DFT results

Task: estimate the r²SCAN+U result for monoclinic Pb$_2$V$_5$O$_{12}$ (space group P2/c).
Answer: ratio of bulk to shear moduli (K/G) 1.56, longitudinal speed of sound 4.46 km s⁻¹, speed of sound (transverse waves) 2.63 km s⁻¹, v$_m$ 2.91 km s⁻¹, characteristic Debye temperature Θ 366 K and minimum lattice thermal conductivity κ$_{min}$ 0.96 W/m·K

Q: What does r²SCAN give for Co2NdSi2 (space group I4/mmm) (remark: metallic, and in good metals electrons carry most of the heat)?
A: The ratio of bulk to shear moduli (K/G) is 1.44, the longitudinal speed of sound is 6.27 km s⁻¹, the speed of sound (transverse waves) is 3.76 km s⁻¹, the v$_m$ is 4.16 km s⁻¹, the characteristic Debye temperature Θ is 499 K and the minimum lattice thermal conductivity κ$_{min}$ is 1.2 W/m·K.